Simulation summary

trigonal TaGeSi (P3212); DFT-r2SCAN; tantalum electric field gradient (V_zz): 6.00 ×10²¹ V/m²; Ta-site field-gradient asymmetry parameter: 0.58; abs(C_Q) for Ta: 460 MHz; highest ν_NQR(Ta): 95.1 MHz; germanium electric field gradient (V_zz): -7.88 ×10²¹ V/m²; Ge-site field-gradient asymmetry parameter: 0.49
triclinic Hf15SiO32 (P1); DFT-r2SCAN; silicon electric field gradient (V_zz): 2.18 ×10²¹ V/m²; Si-site field-gradient asymmetry parameter: 0.61